VPt2Se6 (P-31m), In substituting for Pt, 16.7% In; rVV10; lattice constant a: 6.525 Å; lattice constant c: 5.471 Å; mean distance from the doped site to its 6 nearest neighbours: 2.771 Å; change in volume per atom: 2.560 %
Ta2O5 (Cmmm), Ce substituting for Ta, 1 in 12; DFT-r2SCAN; lattice constant a: 3.876 Å; lattice constant b: 13.18 Å; lattice constant c: 3.894 Å; mean distance from the doped site to its 6 nearest neighbours: 2.202 Å; change in volume per atom: 3.065 %
Bi3Te4 (Cmmm); DFT-HSE06; volume: 36.1 Å³/atom
Ta2VO6 (C2/m); DFT-PBEsol; largest spin moment on one atom: 2.203 μB
CrIr7 (Fm-3m); DFT-PBEsol; lattice constant a: 7.613 Å
F7HK2Ti (P21/m), O on the F site (site 2 of 5), on 1 of 28 sublattice sites; DFT (LDA); net spin moment of the cell: 1 μB; largest spin moment on one atom: 0.971 μB
Pd5V (Cmmm), (100) slab, 3.8 Å thick layer; DFT-HSE06 (remark: doubtful: it includes the strain energy of another functional's geometry); surface energy: 1.49 J/m2
Cu4NaS4 (P-3m1); DFT-PBEsol; density of states within about 0.4 eV of the Fermi level: 0.269 states/eV per atom
Fe2Ni2PdPt (P4/mmm), (101) slab, 10.2 Å thick layer; HSE12s (remark: doubtful: the run may have ended in a false, metastable or unconverged electronic or spin state); density of states within about 0.2 eV of the Fermi level: 0.334 states/eV per atom; spin polarisation near the Fermi level: -20.72 %; largest spin moment on one atom: 3.517 μB
stannite-type Cu2HgSe4Sn; DFT (LDA) (remark: doubtful: it includes the strain energy of another functional's geometry); energy of formation: -0.24 eV/atom
Ba4CaInAl5 (P-6m2), neutral Ba vacancy (14-fold site), 44-atom cell; PBEsol+D3(BJ); density of states within about 0.4 eV of the Fermi level: 0.654 states/eV per atom
Cr2Ir9Ni (P4/mmm), neutral Ir monovacancy (site 1 of 4), 48-atom supercell, referenced to the pure elements; DFT-r2SCAN (remark: doubtful); defect formation energy: 2.18 eV
L12 Pt3Sn, Au on the Pt site, 3.7% Au doping; vdW-DF3-opt2; density of states within about 0.4 eV of the Fermi level: 0.310 states/eV per atom
AsGa4In3Sb6 (Cm), S on the Sb site (site 1 of 6), on 1 of 18 sublattice sites; DFT-HSE06; theoretical gap between filled and empty levels: 0.000 eV
Co2Ni2Pt (I4/mmm), (110) slab, 3.6 Å thick layer; DFT-PBEsol; work function: 5.14 eV
FIrS (P3m1), 2D slab, 1 monolayer; HISS (remark: doubtful); ionization energy: 7.20 eV
Ni2Y3Zn (P4/mmm), (101) slab, 12.9 Å thick layer; rVV10; work function: 3.75 eV
Cu7Ni2 (P-31m), neutral Cu monovacancy (next to 10 Cu and 2 Ni), 27-atom host supercell; DFT-PBEsol; density of states within about 0.4 eV of the Fermi level: 0.617 states/eV per atom
Ag2MnS4Sn (I-42m), Al on the Sn site, on 1 of 4 sublattice sites; PBEsol+DMFT; largest lasting moment of a d shell in the paramagnet: 4.399 μB; largest instantaneous moment of a d shell: 4.457 μB
Ni3PdTi4 (Cm); DFT-PBEsol; theoretical band gap: 0.00 eV
Y4AgIn (P4/mmm), (110) surface, 7.5 Å film; HISS; theoretical band gap: 0.00 eV
Sc3FeIn3Ge2 (P31m), neutral In-on-Sc antisite, 27-atom cell; DFT-r2SCAN; density of states within about 0.4 eV of the Fermi level: 0.360 states/eV per atom
MoO2Sc (R-3m); DFT-PBEsol; volume: 12.4 Å³/atom
PdTe4 (Pmna); HSE06+D3(BJ); density of states within about 0.4 eV of the Fermi level: 0.380 states/eV per atom
ordered CdSe0.6Te0.4 (R3m), (010) slab, 6.6 Å thick layer; DFT-HSE06; surface energy: 0.28 J/m2
orthorhombic potassium niobate; DFT-r2SCAN; lattice constant a: 3.966 Å; lattice constant b: 5.715 Å; lattice constant c: 5.742 Å; vs measured: a = 4.007 Å (perovskite, on the paper's own axes)
Fe4HfPt (F-43m), vanadium on the Hf site, on 1 of 4 sublattice sites; PET-OMat-S (machine-learned potential); substitution energy: 1.07 eV
C15 Cr2Ti, Rh on the Ti site, on 1 of 8 sublattice sites; WC; density of states within about 0.4 eV of the Fermi level: 0.901 states/eV per atom
AgCa2N (Cmcm); DFT-r2SCAN; volume: 20.2 Å³/atom
ordered In1.5Ga0.5SbBi (C2); DFT (LDA) (remark: doubtful: it includes the strain energy of another functional's geometry); energy of mixing from In2SbBi and Ga2SbBi in the I-42d structure: 3.982 meV/atom
AlAsIn5Sb5 (Cm); DFT-HSE06; theoretical widest gap near the Fermi level: 0.424 eV; theoretical gap between filled and empty levels: 0.424 eV
Mg4NbPd5 (P4/mmm), (110) slab, 8.3 Å thick layer; DFT-HSE06; work function: 4.01 eV